Task: estimate the DFT-r2SCAN result for Ta7Pt (space group I4/mmm, no. 139) (uniaxially strained by -0.5% along [100]).
Answer: electronic DOS in a window of about ±0.2 eV centered on the Fermi energy 0.674 states/eV per atom, elastic strain energy 0.308 meV atom⁻¹ and uniaxial stress (tension positive) -1.086 GPa

Task: estimate the DFT-PBEsol result for Pb5S3Se2 (space group R-3m) (-4.5% uniaxial strain along [0001], other dimensions held).
Answer: elastic strain energy 14.22 meV atom⁻¹ and uniaxial stress (tension positive) -3.837 GPa

Q: What does DFT-PBEsol give for MgCd2Hg2Se5 (space group I-4m2, no. 119) (uniaxially strained by -1.2% along [110])?
A: The mean atomic volume is 27.9 Å³ per atom.

Task: estimate the DFT-PBEsol result for KMgPCl6 (space group P312, no. 149) ((10-10) biaxial strain, ε = +2.4%).
Answer: static dielectric constant ε0 19.1

Task: estimate the SevenNet-0 (machine-learned potential) result for Sn2CGe (space group Fmm2).
Answer: lowest Γ-point phonon frequency excluding acoustic modes (imaginary reported as negative) 54.40 1/cm

Q: What does r2SCAN+rVV10 give for Sr2TeI2 (space group P-3m1, no. 164) ((0001) biaxial strain, ε = +2%)?
A: The elastic strain energy is 3.596 meV atom⁻¹ and the mean in-plane stress σ∥ (positive = tensile) is 0.691 GPa.

Q: What does DFT-r2SCAN give for Ti6GaSi (space group Pm-3, no. 200)?
A: The formation energy per atom is -0.40 eV per atom.

Q: What does optB88-vdW give for CaZnO2 (space group Cmcm, no. 63)?
A: The computed E_gap is 2.26 eV.

Q: What does r2SCAN+D3(BJ) give for HfSnSSe3 (space group Cm)?
A: The density is 6.244 g/cm^3, the ⟨dNN⟩ is 2.645 angstrom, the a-axis length is 6.503 angstrom, the unit-cell parameter b is 3.754 angstrom, the unit cell dimension c is 12.33 angstrom and the β (conventional cell) is 90.00 deg.

Task: estimate the DFT-r2SCAN result for HfV2O (space group Cmmm, no. 65).
Answer: mean atomic volume 13.2 Å³ per atom

Q: What does DFT-PBEsol give for Sc3N2 (space group P-3m1, no. 164) ((0001) biaxial strain, ε = +0.5%)?
A: The computed E_gap is 0.00 eV.

Task: estimate the DFT-r2SCAN result for SrAs2Se2S2 (space group P1, no. 1).
Answer: average distance from Se to the nearest atom 2.400 angstrom

Q: What does DFT-PBEsol give for Mg3Be3Se4Te2 (space group P3m1, no. 156)?
A: The K0 is 53 GPa.

Q: What does DFT (LDA) give for rhombohedral MoS2 (uniaxially strained by +3% along [11-20])?
A: The elastic strain energy is 9.511 meV atom⁻¹ and the uniaxial stress (tension positive) is 5.928 GPa.

Task: estimate the BEEF-vdW result for WO2 (space group I4/mmm, no. 139).
Answer: computed E_gap 0.00 eV

Q: What does DFT-HSE06 give for Fe4Al3GaGe4 (space group I4mm, no. 107)?
A: The electronic DOS in a window of about ±0.4 eV centered on the Fermi energy is 0.319 states/eV per atom.